Simulation summary

Formula & Space group & Theory & Total magnetic moment per atom [μB/atom] \\
\hline
TlPdY & No. 189 & DFT-r2SCAN & 0.00 \\
Mn2Ni2GeAs & P-4m2 & DFT-PBE & 1.17 \\
CsSiCl3 & No. 160 & DFT-r2SCAN & 0.00 \\
spinel Al2HgS4 & - & DFT-r2SCAN & 0.00 \\
V3B4As2 & No. 164 & DFT-PBE & 0.00 \\
AlCs3O3 & No. 12 & r2SCAN+rVV10 & 0.00 \\
CaFeCo2B2 & Cmmm & DFT-r2SCAN & 0.34 \\
HgFe2CaAs2 & No. 99 & DFT-r2SCAN & 0.00 \\